| formula | symmetry | case | method | remark | result |
|---|---|---|---|---|---|
| Ta(CH3)3Cl2* → Ta(CH3)3Cl* + Cl* step on Al-terminated Al3Ta(110) at a C2H5 precoverage of 5.0 nm⁻² | - | in-plane cell area 1.4 nm² | r²SCAN+rVV10//rev-vdW-DF2 | the same calculation in rev-vdW-DF2 missed its lab check on clean surfaces' barriers; the barrier may be too high, as the path starts above the reactants' lowest state; the layer rearranges into a higher form than its reference, and a lower one may exist; it binds differently on the clean surface | ΔΔE_TS (covered − clean, each vs. gas phase) 0.82 eV |
| CH2NN on Pt(111) | - | - | rev-vdW-DF2 | - | net adsorbate charge (Bader partitioning of the electron density) -0.02 e; adsorption-induced work function shift Δφ for a surface area of 1.29 nm² per adsorbate -0.41 eV; maximum harmonic vibrational wavenumber of the adsorbate 3006 cm^-1 |
| a-InGaO (In:Ga = 2:1) | - | O atom (neighbours Ga at 1.88 Å (which has 5 O), In at 2.06 Å (5 O), In at 2.29 Å (6 O), In at 2.39 Å (6 O); 2.56 Å from the defect) at interstitial H (charge -1; as H on metal; nearest metals In at 1.7 Å, Ga at 2.6 Å, In at 2.8 Å, In at 3.0 Å and In at 3.4 Å) | LAK ΔSCF on r²SCAN geometries | not checked against measurements; a learned potential made the glass; usually not the lowest form at this charge; includes a lasting rearrangement of the glass; without the cell's charged background, about 0.2 eV higher per unit of positive charge | core-electron binding energy shift ΔCEBE of O 1s from the O mean in the defect-free film -0.04 eV |
| a-InGaO (In:Ga = 1:1) | - | In atom (bonded to 6 O; 3.43 Å from the defect) at interstitial H (charge -1; as a hydroxyl; nearest metals Ga at 2.4 Å, Ga at 2.6 Å, Ga at 2.6 Å, In at 2.7 Å and In at 3.4 Å) | HSE06 on r²SCAN geometries | such values missed their lab check, which had only other elements; a learned potential made the glass; metals trap two of the electrons, and in HSE06 such forms are almost never as stable as charge +1 | C_Q(¹¹⁵In) 135 MHz |
| TaC | Fm-3m | dissolved Cd, rich limits set by the pure elements or spontaneous vacancies, ignoring other compounds | optB86b-vdW on r²SCAN geometries | the same calculation in r2SCAN missed its lab check | Ta-rich equilibrium activation enthalpy of diffusion via V_C, with its most stable site as the zero of energy 5.18 eV; C-rich equilibrium activation enthalpy of diffusion via V_C, with its most stable site as the zero of energy 6.97 eV |
| loss of one F atom from adsorbed SiF3 to the Si/Ti-terminated Ti5Si3(0001) surface, leaving SiF2* and F* | - | - | RPBE//rev-vdW-DF2 | not checked against measurements; the program warned about an electronic state | reaction energy with each species adsorbed separately -0.55 eV |
| Si(100)-(2×1), with one H on each dimer atom | - | O atom (in C5H7NiO2; bonded to C and Ni; one of 2 alike) of the adsorbed product of the step Si-H* + Ni(acac)2 → Si-Ni(acac)* + Hacac, coverage 0.85 per nm² | PBEsol ΔSCF on r²SCAN+rVV10 geometries | its lab check passed, but had no case like this; the product may have lower forms | BE(O 1s) relative to E_vac of the surface prior to adsorption (single-line experimental calibration) 535.87 eV |
| β-Si3N4(0001) with NH2 and NH coverages of 6.0 and 6.0 nm⁻² | - | band of the N-H stretch of weakly hydrogen-bonded NH bonded to two Si (3 modes per cell) at the reacting site before the step N-H* + HfCl4 → N-HfCl3* + HCl, in-plane cell area of 1.5 nm² | r²SCAN+rVV10 | not checked against measurements | integrated IR absorption intensity per cell, polarised along the surface normal 34 km/mol |
| an N vacancy with added F near the interface of SiO2 on the polar faces of GaN | - | 5.9 Å into the GaN from interface 2, the N face, (000-1), of GaN against SiO2 | DFT-HSE06 | one site in one model; an unsure charge correction; not checked against measurements | F binding energy (positive if bound) relative to interstitial F 4.9 Å into GaN, Fermi level at the GaN VBM 6.79 eV |
| pristine Co(0001) | - | C atom (bonded to H, 2 C and Co; one of 5 alike) of intact adsorbed CoCp(CO)2, coverage 1.19 × 10¹⁴ cm⁻² | r²SCAN+rVV10 | - | C–H bond length 1.08 Å; lower end of the C–C bond-length range 1.42 Å; longest C-C bond distance 1.43 Å; C–Co bond length 2.09 Å; height z (z = 0 at the top heavy atom of the adsorbate-free surface) 3.4 Å |
| titanium monosilicide | Pnma, #62 | Be_Si | PBEsol on r²SCAN geometries | not checked against measurements | solution energy of Be relative to bulk Be and bulk Si 0.96 eV |
| reaction Ir(MeCp)(chd)* → Ir(cyclo[CH2CHCHCHCHCH])(MeCp)* + H* on Ir(211) precovered with 7.7 NH per nm² | - | 1.82 nm² cell, chd: 1,3-cyclohexadiene | harmonic transition-state theory on optB88-vdW//rev-vdW-DF2 | the same calculation in rev-vdW-DF2 missed its lab check on clean surfaces' barriers; the barrier may be far too high, as the path may not begin at the reactant's lowest pose; the barrier may be too low, as DFT didn't follow the whole path; DFT didn't follow the whole path; may be too fast, as any rise to the separated fragments isn't counted | log10 of the reactive sticking coefficient at 300 °C, neglecting site blocking by the layer -2.8 |